Computed values

| Compound | Case | Theory | Remark | Result |
|---|---|---|---|---|
| clean CoSi2(111) surface with Si–Co–Si trilayer termination | C atom (in CH3; bonded to 3 H, and to Si of the surface) of reacted AlMe2(OiPr) (split into C4H10AlO (on Co and Si) and CH3 (on Si)), adsorbed at a surface density of 0.91 × 10¹⁴ per cm² | PBEsol ΔSCF on r²SCAN+rVV10 geometries | not checked against measurements; other products may be lower | C 1s CLS (reference: C bonded to 3 H and Al in gas-phase Al(CH3)2(OiPr), work function φ of the adsorbate-free surface added) -0.92 eV |
| bare C54-TiSi2(001) | C atom (bonded to O and Co, and to Si and Ti of the surface) of intact adsorbed CoCp(CO)2, coverage 0.64 per nm² | r²SCAN ΔSCF on r²SCAN+rVV10 geometries | not checked against measurements; the thin slab distorts; the surface is metastable, as it has a lower form; at best metastable, as a reacted form is lower; a bond of the surface opens | C 1s binding energy plus the adsorbate-free surface's work function, minus the 1s binding energy of C bonded to O and Co in gas-phase CoCp(CO)2 -3.93 eV; initial-state part of the C 1s shift (relative to C bonded to O and Co in gaseous CoCp(CO)2, after adding the adsorbate-free surface's work function) -0.35 eV; final-state (screening) part of the C 1s shift (relative to C bonded to O and Co in gaseous CoCp(CO)2, after adding the adsorbate-free surface's work function) -3.58 eV |
| bare Si(100) slab with p(2×2) dimer buckling | C atom (bonded to 3 H and Ga; one of 3 alike) of intact adsorbed GaMe3, adsorbed at a surface density of 0.85 × 10¹⁴ per cm² | PBEsol ΔSCF on r²SCAN+rVV10 geometries | not checked against measurements; at best metastable, as a reacted form is lower | C 1s core-level shift (CLS) referenced to C with 3 H and one Ga as bonded neighbors in the free TMGa molecule -2.24 eV |
| bare monoclinic-phase ZrO2 (-111) substrate | C atom (bonded to 3 H and Si; one of 2 alike) of intact adsorbed SiMe2(NMe2)2, adsorbed at a surface density of 0.75 × 10¹⁴ per cm² | HSE06 ΔSCF on r²SCAN+rVV10 geometries | not checked against measurements | C 1s XPS chemical shift vs. C bonded to 3 H and one Si in gas-phase BDMADMS 0.03 eV |
| Mo(110), with half a layer of O in threefold hollows (2×1) | C atom (bonded to 3 H and O; C-O 1.40 Å; one of 2 alike) of intact adsorbed Hf(OMe)4, coverage 0.89 per nm² | r²SCAN ΔSCF on r²SCAN+rVV10 geometries | not checked against measurements; the hole is probably overscreened in this small cell | core-level C 1s binding-energy shift (relative to C bonded to 3 H and O in gaseous Hf(OMe)4, after adding the adsorbate-free surface's work function) -0.45 eV; final-state (screening) part of the C 1s shift (relative to C bonded to 3 H and O in gaseous Hf(OMe)4, after adding the adsorbate-free surface's work function) -1.33 eV |
| a-SiO2 functionalized with OH at 4.1 groups/nm² | C atom (in C5H9N2, which has no bond to the surface; bonded to H, C and N; one of 2 alike) of reacted 1,3-dimethylimidazol-2-ylidene (turned into C5H9N2 (with H from the slab, with no bond to the surface)), adsorbed at a surface density of 0.69 × 10¹⁴ per cm² | HSE06 ΔSCF on r²SCAN+rVV10 geometries | not checked against measurements; one small patch, and a learned potential made the glass; the surface is metastable, as it has a lower form; other products may be lower | core-level C 1s binding-energy shift (relative to C bonded to H, C and N in gaseous IMe) 1.24 eV |
| (0001) surface of β-Si3N4 with NH2 and NH coverages of 6.0 and 6.0 nm⁻² | C atom (bonded to 3 F and C; C-F 1.32 to 1.36 Å, C-C 1.55 Å) of intact adsorbed hexafluoroacetylacetone (enol), adsorbed at a surface density of 0.67 × 10¹⁴ per cm² | HSE06 ΔSCF on r²SCAN+rVV10 geometries | not checked against measurements; at best metastable, as a reacted form is lower; less sure, as electrons probably drifted into a level that the hole pulls down | C 1s core-electron binding energy shift (ΔCEBE) relative to isolated Hhfac (C attached to 3 F and C, bonds to non-H atoms of 1.34, 1.34, 1.34 and 1.52 Å) -3.21 eV |
| Ru(0001)-(2×2) with 0.25 ML of O in hcp sites | C atom (bonded to O and 2 C) of intact adsorbed acetone, adsorbed at a surface density of 0.99 × 10¹⁴ per cm² | PBEsol ΔSCF on r²SCAN+rVV10 geometries | not checked against measurements | core-level C 1s binding-energy shift (relative to C bonded to O and 2 C in gaseous acetone, after adding the adsorbate-free surface's work function) -2.50 eV |
| clean α-Al2O3(0001) surface | C atom (bonded to 3 H and C; one of 2 alike) of intact adsorbed GaEt3, adsorbed at a surface density of 0.73 × 10¹⁴ per cm² | HSE06 ΔSCF on r²SCAN+rVV10 geometries | not checked against measurements; at best metastable, as a reacted form is lower | C 1s chemical shift ΔEb against C with 3 H and one C as neighbours in triethylgallium vapour -0.59 eV |
| CuAu-I ordered In0.5Ga0.5As | C–H defect pair (C(As)–H(i)), In and Ga in alternate (001) planes (the real alloy is mostly random), charge 0, atom: C with 1 H at 1.11 Å, 1 Ga at 2.00 Å and 2 In at 2.22 to 2.23 Å, part of the defect | HSE06 ΔSCF on r²SCAN geometries | such values missed their lab check; one k-point can split like atoms by about 0.3 eV | C 1s BE shift referenced to the carbon-on-arsenic defect with charge -1 0.06 eV |
| clean Ir(111) | C atom (bonded to 3 H and C; C-C 1.52 Å) of intact adsorbed Ru(EtCp)2, adsorbed at a surface density of 0.98 × 10¹⁴ per cm² | RPBE ΔSCF on r²SCAN+rVV10 geometries | not checked against measurements; partly dissociated, with a bond stretched by over 18%; at best metastable, as a reacted form is lower; the hole is probably overscreened in this small cell | core-level C 1s binding-energy shift (relative to C bonded to 3 H and C in gaseous Ru(EtCp)2, after adding the adsorbate-free surface's work function) -0.16 eV |
| H/Si0.5Ge0.5(100)-(2×1) with two H per dimer, one on each atom | C atom (in C5H11O2; bonded to H, 2 O and C) of reacted tBuCOOH (turned into C5H11O2 (with H from the slab, on Si)), adsorbed at a surface density of 0.82 × 10¹⁴ per cm² | PBEsol ΔSCF on r²SCAN+rVV10 geometries | not checked against measurements; one random arrangement of the alloy; other products may be lower | core-level C 1s binding-energy shift (relative to C bonded to 2 O and C in gaseous tBuCOOH) -2.25 eV |
| clean W(110) | C atom (bonded to H, N and C) of intact adsorbed pyridine, adsorbed at a surface density of 0.88 × 10¹⁴ per cm² | r²SCAN ΔSCF on r²SCAN+rVV10 geometries | not checked against measurements | core-level C 1s binding-energy shift (relative to C bonded to H, N and C in gaseous pyridine, after adding the adsorbate-free surface's work function) -1.25 eV; initial-state part of the C 1s shift (relative to C bonded to H, N and C in gaseous pyridine, after adding the adsorbate-free surface's work function) 1.85 eV; final-state (screening) part of the C 1s shift (relative to C bonded to H, N and C in gaseous pyridine, after adding the adsorbate-free surface's work function) -3.10 eV |
| SiO2-covered 4H-SiC(11-20) | C atom (bonded to 1 C at 1.31 Å and 2 Si at 1.83 to 1.84 Å; bonded to the added C; 6.4 Å into the 4H-SiC from the interface) at interstitial C (charge +1; spin moment 1 μB; 7.3 Å into the 4H-SiC from the interface) in a stack | HSE06 ΔSCF | atoms' shifts narrowly missed their lab check; one small model of the interface; the mean of any spin-split line; includes a move of the unpaired electrons, which photoemission may not show | C 1s CLS vs. the mean BE inside defect-free 4H-SiC 1.03 eV |
| a-HfO2 functionalized with OH at 6.7 groups/nm² | C atom (bonded to 3 H and C; one of 3 alike) of intact adsorbed GaEt3, adsorbed at a surface density of 0.84 × 10¹⁴ per cm² | r²SCAN ΔSCF on r²SCAN+rVV10 geometries | not checked against measurements; one small patch, and a learned potential made the glass | C 1s chemical shift ΔEb against C with 3 H and one C as neighbours in triethylgallium vapour -1.51 eV; initial-state part of the C 1s shift (relative to C bonded to 3 H and C in gaseous GaEt3) -0.47 eV; final-state (screening) part of the C 1s shift (relative to C bonded to 3 H and C in gaseous GaEt3) -1.04 eV |
| 4H-SiC | C–H defect pair (C(i)–H(i)), 4H polytype, charge -1, on the C site with 4 Si at 1.88 to 1.90 Å, atom: C with 1 C at 1.47 Å and 3 Si at 1.76 to 1.94 Å, bonded to the defect's own C | r²SCAN ΔSCF | such values missed their lab check | C 1s core-level shift relative to the same site in the perfect crystal -1.48 eV; C 1s XPS chemical shift vs. the mean of all carbon sites in the defect-free crystal -1.50 eV; initial-state C 1s binding-energy shift with respect to the corresponding site in the pristine crystal -1.40 eV; final-state contribution to the C 1s core-level shift relative to the same site in the perfect crystal -0.08 eV |
| clean NiAl(110) | C atom (bonded to 3 H and Al) of intact adsorbed AlMeCl2, adsorbed at a surface density of 1.08 × 10¹⁴ per cm² | PBEsol ΔSCF on r²SCAN+rVV10 geometries | not checked against measurements | core-level C 1s binding-energy shift (relative to C bonded to 3 H and Al in gaseous AlMeCl2, after adding the adsorbate-free surface's work function) -2.47 eV |
| hydroxylated anatase TiO2(001), with 4.7 terminal OH per nm² | C atom (in C4H12N, which has no bond to the surface; bonded to 2 H and 2 C; one of 2 alike) of reacted BuNH2 (turned into C4H12N (with H from the slab, with no bond to the surface)), coverage 0.78 per nm² | HSE06 ΔSCF on r²SCAN+rVV10 geometries | not checked against measurements; the real surface's full reconstruction is left out; other products may be lower | core-level C 1s binding-energy shift (relative to C bonded to 2 H and 2 C in gaseous BuNH2, 1.52 and 1.52 Å from its heavy neighbours) 0.07 eV |
| clean TiN(100) | C atom (bonded to 3 H and N; one of 2 alike) of intact adsorbed HNMe2, adsorbed at a surface density of 0.86 × 10¹⁴ per cm² | PBEsol ΔSCF on r²SCAN+rVV10 geometries | not checked against measurements; the hole is probably overscreened in this small cell | core-level C 1s binding-energy shift (relative to C bonded to 3 H and N in gaseous HNMe2, after adding the adsorbate-free surface's work function) -1.54 eV |